Computed values

Ti2RhPtCu2Al2 [No. 115] by r2SCAN meta-GGA -> R at λ = 450 nm 40 %, R at λ = 550 nm 48 %, R at λ = 633 nm 56 %, R at λ = 650 nm 58 %
Ti2NiPd [No. 25] by r2SCAN meta-GGA -> 3d-projected local density of states at the Fermi level per eV per titanium atom 1.21, 3d-projected local density of states at the Fermi level per eV per nickel atom 0.54, 4d-projected local density of states at the Fermi level per eV per palladium atom 0.20